Computed values

When oxygen vacancy (V_O) in amorphous indium gallium zinc oxide with In:Ga:Zn = 1:4:1 (174-atom sample no. 8, Fermi level at the conduction band minimum, against ½O2) is calculated with HSE06 (relaxed in HSE06) (remark: a learned potential made the glass; not checked against measurements), the lowest formation energy plus long-range migration barrier (charge +2) is 4.26 eV.
When hydrogen interstitial defect in amorphous In-Ga-Zn oxide of metal composition In:Ga:Zn = 3:1:2 (168-atom sample no. 1, Fermi level at the conduction band minimum, against ½H2) is calculated with HSE06 (relaxed in HSE06) (remark: a learned potential made the glass; the activation energy is too high, to judge by measurements), the lowest formation energy plus long-range migration barrier (charge +1) is -0.23 eV.
When an O vacancy in amorphous In-Ga-Zn oxide (In:Ga:Zn = 1:2:1) (171-atom sample no. 7, Fermi level at the conduction band minimum, against ½O2) is calculated with HSE06 (relaxed in HSE06) (remark: a learned potential made the glass; not checked against measurements), the lowest formation energy plus long-range migration barrier (charge +2) is 4.13 eV.
We ran DD-PBE0 on missing oxygen atom in amorphous Ga-Zn oxide with an Ga-to-Zn atomic ratio of 1:5 (150-atom sample no. 7, Fermi level at the conduction band minimum, against ½O2) (remark: a learned potential made the glass; not checked against measurements; corrected for the glass's own relaxation) and found that its lowest formation energy plus long-range migration barrier (charge +2) is 4.87 eV.
When missing oxygen atom in amorphous In-Ga oxide with an In-to-Ga atomic ratio of 1:1 (180-atom sample no. 3, Fermi level at the conduction band minimum, against ½O2) is calculated with DFT-r2SCAN (remark: a learned potential made the glass; not checked against measurements; corrected for the glass's own relaxation), the lowest formation energy plus long-range migration barrier (charge +2) is 3.37 eV.
When H at an interstitial site in amorphous In-Zn oxide (In:Zn = 5:1 at. ratio) (174-atom sample no. 4, Fermi level at the conduction band minimum, against ½H2) is calculated with DFT-HSE06 (remark: a learned potential made the glass; the activation energy is too high, to judge by measurements), the lowest formation energy plus long-range migration barrier (charge +1) is -0.22 eV.
When oxygen vacancy (V_O) in amorphous indium gallium zinc oxide with In:Ga:Zn = 1:3:6 (154-atom sample no. 4, Fermi level at the conduction band minimum, against ½O2) is calculated with DFT-r2SCAN (remark: a learned potential made the glass; not checked against measurements; corrected for the glass's own relaxation), the lowest formation energy plus long-range migration barrier (charge +2) is 3.53 eV.
When interstitial H in amorphous InGaZnO4 of low density (5.53 g/cm³) (168-atom sample no. 8, Fermi level at the conduction band minimum, against ½H2) is calculated with DFT-HSE06 (remark: a learned potential made the glass; the activation energy is too high, to judge by measurements), the lowest formation energy plus long-range migration barrier (charge +1) is 0.55 eV.
When missing oxygen atom in amorphous In-Ga oxide with an In-to-Ga atomic ratio of 2:1 (180-atom sample no. 4, Fermi level at the conduction band minimum, against ½O2) is calculated with DFT-r2SCAN (remark: a learned potential made the glass; not checked against measurements), the lowest formation energy plus long-range migration barrier (charge +2) is 2.94 eV.
We ran HISS on an O vacancy in amorphous In-Zn oxide (In:Zn = 1:3) (153-atom sample no. 2, Fermi level at the conduction band minimum, against ½O2) (remark: a learned potential made the glass; not checked against measurements; the highest saddle's energy is only estimated) and found that its lowest formation energy plus long-range migration barrier (charge +2) is 4.00 eV.
We ran HSE06 (relaxed in HSE06) on interstitial H in amorphous Ga-Zn oxide (Ga:Zn = 1:2) (156-atom sample no. 2, Fermi level at the conduction band minimum, against ½H2) (remark: a learned potential made the glass; the activation energy is too high, to judge by measurements) and found that its lowest formation energy plus long-range migration barrier (charge +1) is 0.56 eV.
We ran DFT-HSE06 on H at an interstitial site in amorphous In-Ga oxide (In:Ga = 1:5 at. ratio) (180-atom sample no. 4, Fermi level at the conduction band minimum, against ½H2) (remark: a learned potential made the glass; the activation energy is too high, to judge by measurements) and found that its lowest formation energy plus long-range migration barrier (charge +1) is 0.91 eV.
When a-In₂O₃ with interstitial H (180-atom sample no. 2, Fermi level at the conduction band minimum, against ½H2) is calculated with DFT-HSE06 (remark: a learned potential made the glass; the activation energy is too high, to judge by measurements), the lowest formation energy plus long-range migration barrier (charge +1) is -0.46 eV.
We ran DD-PBE0 on an O vacancy in amorphous In-Ga-Zn oxide (In:Ga:Zn = 5:1:6) (162-atom sample no. 3, Fermi level at the conduction band minimum, against ½O2) (remark: a learned potential made the glass; not checked against measurements; the highest saddle's energy is only estimated; corrected for the glass's own relaxation) and found that its lowest formation energy plus long-range migration barrier (charge +2) is 3.54 eV.
When hydrogen interstitial defect in amorphous In-Ga-Zn oxide of metal composition In:Ga:Zn = 2:2:1 (168-atom sample no. 1, Fermi level at the conduction band minimum, against ½H2) is calculated with HSE06 (relaxed in HSE06) (remark: a learned potential made the glass; the activation energy is too high, to judge by measurements), the lowest formation energy plus long-range migration barrier (charge +1) is 0.32 eV.
When hydrogen interstitial defect in amorphous In-Ga-Zn oxide of metal composition In:Ga:Zn = 1:1:4 (156-atom sample no. 5, Fermi level at the conduction band minimum, against ½H2) is calculated with DD-PBE0 (remark: a learned potential made the glass; the activation energy is too high, to judge by measurements), the lowest formation energy plus long-range migration barrier (charge +1) is 0.88 eV.
We ran HSE06 (relaxed in HSE06) on oxygen vacancy (V_O) in amorphous indium gallium zinc oxide with In:Ga:Zn = 5:1:3 (168-atom sample no. 4, Fermi level at the conduction band minimum, against ½O2) (remark: a learned potential made the glass; not checked against measurements; corrected for the glass's own relaxation) and found that its lowest formation energy plus long-range migration barrier (charge +2) is 3.36 eV.
We ran DD-PBE0 on oxygen vacancy (V_O) in amorphous indium gallium zinc oxide with In:Ga:Zn = 2:3:1 (mean over samples, Fermi level at the conduction band minimum, against ½O2) (remark: a learned potential made the glass; not checked against measurements) and found that its lowest formation energy plus long-range migration barrier (charge +2) is 4.55 eV.
We ran DD-PBE0 on interstitial H in amorphous In-Ga oxide (In:Ga = 1:2) (180-atom sample no. 6, Fermi level at the conduction band minimum, against ½H2) (remark: a learned potential made the glass; the activation energy is too high, to judge by measurements) and found that its lowest formation energy plus long-range migration barrier (charge +1) is 0.93 eV.
We ran DFT-r2SCAN on interstitial H in amorphous In-Zn oxide (In:Zn = 1:1) (162-atom sample no. 5, Fermi level at the conduction band minimum, against ½H2) (remark: a learned potential made the glass; the activation energy is too high, to judge by measurements) and found that its lowest formation energy plus long-range migration barrier (charge +1) is -0.25 eV.
We ran DFT-HSE06 on H at an interstitial site in amorphous In-Zn oxide (In:Zn = 1:5 at. ratio) (150-atom sample no. 6, Fermi level at the conduction band minimum, against ½H2) (remark: a learned potential made the glass; the activation energy is too high, to judge by measurements; the highest saddle's energy is only estimated) and found that its lowest formation energy plus long-range migration barrier (charge +1) is 0.00 eV.
When V_O defect in amorphous Ga₂O₃ (mean over samples, Fermi level at the conduction band minimum, against ½O2) is calculated with DFT-HSE06 (remark: a learned potential made the glass; not checked against measurements), the lowest formation energy plus long-range migration barrier (charge +2) is 5.22 eV.
When H at an interstitial site in amorphous Ga-Zn oxide (Ga:Zn = 1:1 at. ratio) (162-atom sample no. 1, Fermi level at the conduction band minimum, against ½H2) is calculated with DFT-HSE06 (remark: a learned potential made the glass; the activation energy is too high, to judge by measurements), the lowest formation energy plus long-range migration barrier (charge +1) is 0.89 eV.
We ran DD-PBE0 on hydrogen interstitial defect in amorphous In-Ga-Zn oxide of metal composition In:Ga:Zn = 4:1:1 (mean over samples, Fermi level at the conduction band minimum, against ½H2) (remark: a learned potential made the glass; the activation energy is too high, to judge by measurements) and found that its lowest formation energy plus long-range migration barrier (charge +1) is 0.29 eV.
When hydrogen interstitial defect in amorphous In-Ga-Zn oxide of metal composition In:Ga:Zn = 2:1:1 (171-atom sample no. 4, Fermi level at the conduction band minimum, against ½H2) is calculated with HISS (remark: a learned potential made the glass; the activation energy is too high, to judge by measurements), the lowest formation energy plus long-range migration barrier (charge +1) is 0.34 eV.
We ran DD-PBE0 on missing oxygen atom in amorphous In-Zn oxide with an In-to-Zn atomic ratio of 1:2 (156-atom sample no. 1, Fermi level at the conduction band minimum, against ½O2) (remark: a learned potential made the glass; not checked against measurements) and found that its lowest formation energy plus long-range migration barrier (charge +2) is 3.56 eV.
When H at an interstitial site in amorphous In-Zn oxide (In:Zn = 2:1 at. ratio) (168-atom sample no. 1, Fermi level at the conduction band minimum, against ½H2) is calculated with DD-PBE0 (remark: a learned potential made the glass; the activation energy is too high, to judge by measurements), the lowest formation energy plus long-range migration barrier (charge +1) is 0.15 eV.
When hydrogen interstitial defect in amorphous In-Ga-Zn oxide of metal composition In:Ga:Zn = 1:3:2 (168-atom sample no. 1, Fermi level at the conduction band minimum, against ½H2) is calculated with DFT-r2SCAN (remark: a learned potential made the glass; the activation energy is too high, to judge by measurements), the lowest formation energy plus long-range migration barrier (charge +1) is 0.42 eV.